freestanding anatase (I41/amd) TiO₂ (101) slab with 6 cation layers, unpassivated by r2SCAN+rVV10 (remark: not checked against measurements) -> mean surface M–(μ_2-O) bond distance 1.83 Å, average q_Bader of surface O bound to 2 cations -1.03 e, mean surface M–(μ_3-O) bond distance 1.97 Å, average q_Bader of surface O bound to 3 cations -1.21 e
m-hafnium oxide, substitutional Ru on the Hf site (Ru(Hf)), N↑ − N↓ equivalent to 1 μB at q = -3 and 0 μB at q = -4, higher-lying local minimum at q = -3 by DFT-HSE06 (remark: one charge is never the lowest (negative U)) -> transition level ε(3-/4-) measured from the VBM 4.78 eV, transition level ε(3-/4-) measured down from the CBM 0.94 eV